Calculated properties

## tetragonal beryllium zinc selenide (BeZnSe2) (space group P-4m2)
PBEsol+D3(BJ) results
remark: doubtful: it includes the strain energy of another functional's geometry
relative energy E_rel (reference: Pmn21 structure): 6.09 meV per atom